DFT results

A neutral La antisite on the In site in LaInF$_{6}$ in #225 (32-atom host supercell, chemical potentials taken from the elemental phases) was studied in PET-OMat-S (machine-learned potential), where its defect formation enthalpy ΔH$_{f}$ equals -5.25 eV.
Within PBEsol, the neutral C vacancy in RbAmCO$_{5}$ in #194 (48-atom host supercell, chemical potentials taken from the elemental phases) (remark: doubtful) is found to have a defect formation enthalpy ΔH$_{f}$ of 5.78 eV.
Within PBEsol, the neutral Ge vacancy in Nb$_{5}$BGe$_{3}$ in #193 (36-atom host supercell, chemical potentials taken from the elemental phases) is found to have a defect formation enthalpy ΔH$_{f}$ of 3.28 eV.
A neutral As antisite on the Nb site (site 3 of 5) in TaNb$_{7}$AsP$_{7}$ in #3 (32-atom host supercell, chemical potentials taken from the elemental phases) was studied in HSE06 (remark: doubtful: it includes the strain energy of another functional's geometry), where its defect formation enthalpy ΔH$_{f}$ equals 4.78 eV.
Within PBEsol, the neutral Ru vacancy (next to 7 Al, 6 Ru and 1 Ta) in TaRu$_{6}$Al$_{5}$ in #65 (36-atom host supercell, chemical potentials taken from the elemental phases) is found to have a defect formation enthalpy ΔH$_{f}$ of 2.00 eV.
Within optB88-vdW, a neutral Ba interstitial in Ba$_{2}$Au$_{3}$Sn$_{4}$Bi in #115 (30-atom host supercell, chemical potentials taken from the elemental phases) (remark: doubtful: it includes the strain energy of another functional's geometry) is found to have a defect formation enthalpy ΔH$_{f}$ of 0.94 eV.
Within r2SCAN, the neutral H interstitial in Ag$_{8}$P in #139 (Ag-rich limit, 27-atom supercell) is found to have a defect formation enthalpy ΔH$_{f}$ of 0.75 eV.
The neutral Mo vacancy (site 2 of 2) in Ti$_{4}$Mo$_{3}$Al$_{9}$ in #123 (32-atom host supercell, chemical potentials taken from the elemental phases) was studied in PBEsol, where its defect formation enthalpy ΔH$_{f}$ equals 1.37 eV.
Within PBEsol, the neutral O vacancy (site 2 of 5) in MgCrO$_{4}$ (magnesium chromate) in #12 (24-atom host supercell, chemical potentials taken from the elemental phases) is found to have a defect formation enthalpy ΔH$_{f}$ of 3.82 eV.
Within SevenNet-l3i5 (machine-learned potential), a neutral Ag interstitial in Mg$_{2}$AgInS$_{4}$ in #8 (32-atom host supercell, chemical potentials taken from the elemental phases) is found to have a defect formation enthalpy ΔH$_{f}$ of 1.16 eV.
The neutral Zr vacancy in HfZrTaSi$_{6}$ in #3 (36-atom host supercell, chemical potentials taken from the elemental phases) was studied in SevenNet-0 (machine-learned potential), where its defect formation enthalpy ΔH$_{f}$ equals 3.11 eV.
The neutral Pd vacancy (8-fold site) in MgY$_{2}$Pd$_{3}$Al$_{4}$ in #115 (40-atom host supercell, chemical potentials taken from the elemental phases) was studied in PET-OMAD-S (machine-learned potential), where its defect formation enthalpy ΔH$_{f}$ equals 2.54 eV.
Within MS0, a neutral O interstitial in Cd$_{6}$SnO$_{8}$ in #225 (30-atom host supercell, chemical potentials taken from the elemental phases) (remark: doubtful: it includes the strain energy of another functional's geometry) is found to have a defect formation enthalpy ΔH$_{f}$ of 1.44 eV.
The neutral Sn vacancy (site 2 of 2) in MgPbSn$_{4}$Se$_{6}$ in #10 (24-atom host supercell, chemical potentials taken from the elemental phases) was studied in PET-MAD-S 1.6 (machine-learned potential), where its defect formation enthalpy ΔH$_{f}$ equals 0.42 eV.
The neutral Ga vacancy (5-fold site) in Sr$_{3}$Pt$_{4}$Ga$_{7}$ in #2 (28-atom host supercell, chemical potentials taken from the elemental phases) was studied in PBEsol, where its defect formation enthalpy ΔH$_{f}$ equals 1.50 eV.
A neutral Ir interstitial in Ti2Ir2Au in P4/mbm (30-atom cell, from the pure elements) was studied in HSE06 (remark: doubtful: it includes the strain energy of another functional's geometry), where its defect formation enthalpy ΔH$_{f}$ equals 2.81 eV.
The neutral O interstitial in In$_{3}$Ga$_{2}$Al$_{3}$P$_{8}$ in #6 (32-atom host supercell, chemical potentials taken from the elemental phases) was studied in r2SCAN+D3(BJ)-ATM, where its defect formation enthalpy ΔH$_{f}$ equals -2.11 eV.
Neutral V_{Se} (site 1 of 6) in ReW3S2Se6 in #6 (24-atom cell, from the pure elements) was studied in HSE06 (remark: doubtful: it includes the strain energy of another functional's geometry), where its defect formation enthalpy ΔH$_{f}$ equals 2.90 eV.
Within SevenNet-0 (machine-learned potential), the neutral Sn vacancy (site 1 of 3) in Ni$_{2}$InSn in #25 (24-atom host supercell, chemical potentials taken from the elemental phases) is found to have a defect formation enthalpy ΔH$_{f}$ of 2.28 eV.
A neutral La antisite on the Pt site in La$_{3}$Pt$_{2}$Si$_{4}$ in #12 (27-atom host supercell, chemical potentials taken from the elemental phases) was studied in HSE06 (remark: doubtful: it includes the strain energy of another functional's geometry), where its defect formation enthalpy ΔH$_{f}$ equals 4.11 eV.
A neutral Ru antisite on the Nb site in Nb$_{2}$RuPd$_{5}$ in #55 (32-atom host supercell, chemical potentials taken from the elemental phases) was studied in HSE06 (remark: doubtful: it includes the strain energy of another functional's geometry), where its defect formation enthalpy ΔH$_{f}$ equals 3.18 eV.
Within PET-OMAD-S (machine-learned potential), a neutral Mo antisite on the Hf site (9-fold site) in Hf$_{2}$TaMoSi$_{2}$ in #26 (24-atom host supercell, chemical potentials taken from the elemental phases) is found to have a defect formation enthalpy ΔH$_{f}$ of 1.59 eV.
Within SevenNet-0 (machine-learned potential), the neutral Hf vacancy (next to 4 Hf and 12 Mn) in Hf$_{3}$Mn$_{8}$Al in #156 (36-atom host supercell, chemical potentials taken from the elemental phases) is found to have a defect formation enthalpy ΔH$_{f}$ of 3.31 eV.
Within TM, the neutral Sr vacancy in Sr$_{2}$OsO$_{6}$ in #147 (27-atom host supercell, chemical potentials taken from the elemental phases) (remark: doubtful: it includes the strain energy of another functional's geometry) is found to have a defect formation enthalpy ΔH$_{f}$ of 7.71 eV.
The neutral Al vacancy in Pd$_{5}$Al$_{2}$ in #2 (Al-rich limit, 28-atom supercell) was studied in HSE06 (remark: doubtful: it includes the strain energy of another functional's geometry), where its defect formation enthalpy ΔH$_{f}$ equals 3.31 eV.
Within r2SCAN+D3(BJ), the neutral Sb vacancy (site 3 of 6) in Sb$_{6}$Se$_{2}$Te$_{7}$ in #8 (45-atom host supercell, chemical potentials taken from the elemental phases) is found to have a defect formation enthalpy ΔH$_{f}$ of 1.38 eV.
A neutral Cd vacancy in CdIn2GeO6 in R3 (40-atom cell, from the pure elements) was studied in PBEsol, where its defect formation enthalpy ΔH$_{f}$ equals 4.84 eV.
Within LDA, the neutral Sn vacancy in spinel SnGe$_{2}$N$_{4}$ (28-atom host supercell, chemical potentials taken from the elemental phases) (remark: doubtful: it includes the strain energy of another functional's geometry) is found to have a defect formation enthalpy ΔH$_{f}$ of 7.93 eV.
A neutral Mg antisite on the In site in Mg$_{3}$ZnIn$_{2}$ in #123 (24-atom host supercell, chemical potentials taken from the elemental phases) was studied in PET-OMAD-S (machine-learned potential), where its defect formation enthalpy ΔH$_{f}$ equals 0.10 eV.
Within r2SCAN+D3(BJ), a neutral P-on-V antisite in ZnPVO5 in C2/c (32-atom cell, from the pure elements) (remark: doubtful: the cell's symmetry or starting geometry may have kept it from a lower structure) is found to have a defect formation enthalpy ΔH$_{f}$ of 6.08 eV.
Within PBEsol, a neutral Co vacancy in ScCoCuSn in F-43m (32-atom cell, from the pure elements) is found to have a defect formation enthalpy ΔH$_{f}$ of -0.01 eV.
Within PET-OMat-S (machine-learned potential), a neutral Pd vacancy (site 1 of 5) in Pd12NiSn3 in P4/mmm (32-atom cell, from the pure elements) is found to have a defect formation enthalpy ΔH$_{f}$ of 1.30 eV.